With DFT (r2SCAN), we obtain for BO5TiY in C2/c, No. 15 a density of 4.61 g/cm^3.
With DFT (r2SCAN), we obtain for V7Fe6B8 in P6/m a magnetization M of 0.00 μB per atom.